compound	symmetry	case	functional	remark	result	observed
CoCr2MnTe6	#162	-	DFT-r2SCAN	-	self-consistent r2SCAN anisotropy field 3.6 T; magnetic hardness parameter κ (self-consistent r2SCAN) 1.94; upper bound on (BH)_max from self-consistent r2SCAN 45 kJ/m³; magnetization μ_0M (r2SCAN) 0.47 T	-
LaPtAl	P-6m2	-	DFT-r2SCAN	-	volume 23.4 Å³/atom	-
Bi8IrO15	P1	-	DFT-r2SCAN	-	mass density 9.06 g/cm3; ΔE vs. competing phases 82 meV atom⁻¹; atomisation energy per atom 3.96 eV per atom	-
FeIn2Se3S	P1	-	r²SCAN+rVV10	-	volume 25.3 Å³/atom	-
ZnSnN2	Pmc21	-	DFT-HSE06	-	calculated smallest direct gap 1.30 eV	-
nickelous fluoride (NiF2)	#60	-	r²SCAN+rVV10	-	mass density 4.99 g/cm3; ΔE vs. competing phases 8 meV atom⁻¹; atomisation energy per atom 4.48 eV per atom	NiF2 (P42/mnm): density 4.814 g/cm³ (298 K, X-ray lattice constants), cohesive energy 4.26 eV per atom (heats of formation)
Cd2Na6O8	#156	(10-11) facet	r²SCAN+rVV10	may be polar	surface energy per unit area 0.79 J/m^2	-
BLaRh	#129	-	DFT-r2SCAN	the magnetic order is undecided	largest atomic magnetic moment 0.16 Bohr magnetons; Js 0.11 T; abs((N_↑ − N_↓)/(N_↑ + N_↓)) at EF 2 %	-
NdNiSb	#216	-	DFT-r2SCAN	-	mass density 7.90 g/cm3; ΔE vs. competing phases 27 meV atom⁻¹	-
Cu3In3Ga2P2S6	P-42c	-	r²SCAN+rVV10	-	volume 20.7 Å³/atom	-
HfSe3Sn	#62	(100) facet	DFT-r2SCAN	-	surface energy per unit area 0.12 J/m^2	-
Ca5GeP2	Pnma	-	DFT-r2SCAN	-	formation energy -1.10 eV per atom	-
FeGeMnO4	#62	-	r²SCAN+U+rVV10	-	volume 11.8 Å³/atom	-
Mn2O6Ta	#102	-	DFT-HSE06	-	calculated smallest direct gap 1.78 eV	-
Ti2Au5As2	C2/m	-	r²SCAN+rVV10	-	volume 18.0 Å³/atom	-
Ni2O5Zn2	#8	-	r²SCAN+U	the magnetic order is undecided	largest atomic magnetic moment 1.65 Bohr magnetons; Js 0.17 T; abs((N_↑ − N_↓)/(N_↑ + N_↓)) at EF 70 %; min(E_non-FM) − EFM -13 meV per magnetic atom	-